Simulation summary

Compound & Symmetry & Case & Theory & Remark & Result \\
\hline
reaction Ir(C2H4)2(acac)* → Ir(CH3C(O)CC(CH3)O)(C2H4)2* + H* on Ir(111) precovered with 6.2 CH3 per nm² & - & 1.61 nm² cell, acac: acetylacetonate & r²SCAN+rVV10//rev-vdW-DF2 & the same calculation in rev-vdW-DF2 missed its lab check on clean surfaces' barriers & activation barrier from the adsorbed reactant 0.84 eV; energy of the transition state relative to the gas-phase reactant -0.01 eV \\
WN & Pm-3m & added Ir atom, having taken the site of one W, which it pushed off & r2SCAN & - & Bader charge of Ir 0.46 e; magnetic moment of Ir 0 μB; relaxation volume 7.6 Å³; shortest Ir-N distance 2.02 Å \\
Zn2SnO4 & P4122 & La on Sn's site & r²SCAN with HSE06 band edges + a polaron self-interaction correction & this method missed its lab check on levels & zero phonon line (electron capture at charge 0) 2.29 eV; relaxation energy (electron capture at charge 0) 0.76 eV; mean phonon energy (electron capture at charge 0) 56 meV; lower bound on the Huang Rhys factor (electron capture at charge 0) 13.4; classical barrier to nonradiative capture (electron capture at charge 0) 0.77 eV; emission width at 300 K (electron capture at charge 0) 0.55 eV \\
diamond-cubic Ge (Fd-3m) with 3.12% of its atoms replaced by V (1.4×10²¹ cm⁻³) & - & neutral dopants arranged periodically, fixed undoped r2SCAN cell, without spin-orbit interaction, E$_c$ evaluated at L & LAK on r²SCAN geometries & the same calculation in HSE06 missed its lab check & rise of the absorption edge 0.922 eV \\